Calculated properties

amorphous InGaZnO4 with a low mass density of 4.75 g cm⁻³, O atom (neighbours Ga at 1.85 Å (which has 4 O), Ga at 1.86 Å (4 O), Zn at 1.90 Å (3 O); 2.54 Å from the defect) at interstitial H (charge 0; as H on metal; nearest metals Zn at 1.7 Å, In at 2.6 Å, In at 2.8 Å, In at 3.0 Å and Ga at 3.2 Å) by LAK on r2SCAN geometries (remark: a learned potential made the glass; the structure isn't a minimum in HSE06; this form is never the stable one in HSE06) → s-channel spin population in the atom's projector augmented-wave sphere 0.003 electrons, p component of the local spin magnetization in the PAW sphere 0.091 electrons